First-principles data

Crystal  Theory  Remark  Adsorption energy from the free atom (negative if bound) [eV]
Ga/Ru(0001) (single adatom, 1 ML H in fcc hollows)  r2SCAN+rVV10  this method missed its lab check on metal adatoms  -2.619
one adsorbed Al atom on the bare (100) surface of TiC  rev-vdW-DF2  the same calculation in r2SCAN+rVV10 missed its lab check on metal adatoms  -2.800
one Mn adatom on strained Ir(111) (ε$_{xx}$ = ε$_{yy}$ = +1.5%)  RPBE  the same calculation in r2SCAN+rVV10 missed its lab check on metal adatoms  -3.378
one Ga adatom on pristine θ-TaN(0001) with Ta termination  RPBE  the same calculation in r2SCAN+rVV10 missed its lab check on metal adatoms  -3.003
single Re adatom supported on a MoTe$_{2}$ monolayer sheet  rev-vdW-DF2  the same calculation in r2SCAN+rVV10 missed its lab check on metal adatoms; the adatom is metastable, as it's lower once it enters or rearranges the surface  -1.496
isolated Re adatom on Au(111)  r2SCAN+rVV10  this method missed its lab check on metal adatoms  -3.056
isolated B adatom on Os(0001)  PBEsol  not checked against measurements  -6.927
isolated In adatom on Ta(100)  PBEsol  the same calculation in r2SCAN+rVV10 missed its lab check on metal adatoms  -3.452
a single Ni adatom on Rh(111) under 1.5% of biaxial tension  r2SCAN+rVV10  this method missed its lab check on metal adatoms; the slab's magnetism may be an artefact  -3.813
one Mo adatom on strained Al(111) (ε$_{xx}$ = ε$_{yy}$ = +3%)  PBEsol  the same calculation in r2SCAN+rVV10 missed its lab check on metal adatoms; functionals disagree on its spin  -4.229
graphene-supported single Pb adatom  r2SCAN+rVV10  this method missed its lab check on metal adatoms  -0.469
isolated Ta adatom on Fe(100)  r2SCAN+rVV10  this method missed its lab check on metal adatoms  -6.424